First-principles data

We ran DD-r2SCANH on RbCuWO4 (space group I-4) (+1.5% biaxial strain in the (001) plane) and found that its theoretical minimum direct energy gap is 4.654 eV.
We ran SevenNet-0 (machine-learned potential) on TaIr3O8 (space group R-3) and found that its lowest optical-branch frequency at the BZ center (negative for an imaginary mode) is 29.88 cm-1.
We ran hybrid DFT (HSE06) on Ca5MgTe5S (space group Cm) (-1.5% biaxial strain in the (100) plane) (remark: doubtful) and found that its CBM effective mass is 0.36 mₑ.
When Zr3O (space group P6_322) (under 10 GPa) is calculated with DFT (r2SCAN), the mean density of states in a window of roughly ±0.2 eV centred on EF is 0.571 states/eV per atom.
When SrRuTeO6 (space group P312) ((0001) biaxial strain, ε = -1.5%) is calculated with DFT (r2SCAN), the theoretical band gap Eg is 0.36 eV.
We ran MACE-MPA-0 (machine-learned potential) on NaCaIrH6 (space group P42/mmc) and found that its transverse sound velocity vt of the polycrystalline aggregate is 2.561 km/s and its Debye temperature from elastic wave velocities is 385.0 K.
We ran rev-vdW-DF2 on LaH2Cl (space group R-3m) (remark: without LO-TO splitting) and found that its ω_max(Γ) is 1134 cm-1.
When monoclinic BaBiO3 (space group C2/m) (at 12 GPa) is calculated with r2SCAN+SOC, the theoretical band gap Eg is 0.47 eV.
We ran hybrid DFT (HSE06) on SnGe4Se5 (space group Immm) (+2% uniaxial strain along [001]) and found that its theoretical band gap Eg is 0.00 eV.
We ran evGW@r2SCAN on Ga5N2P2As (space group Imm2) (uniaxially strained by -2% along [010]) and found that its theoretical band gap Eg is 1.38 eV.
When Bi2WO6 (space group C2/m) (-4.5% uniaxial strain along [010], other dimensions held) is calculated with DFT (r2SCAN), the uniaxial stress (tension positive) is -17.08 GPa.
We ran OFR2 on Pt7Si (space group Fm-3m) and found that its formation energy from the elements is -0.15 eV per atom.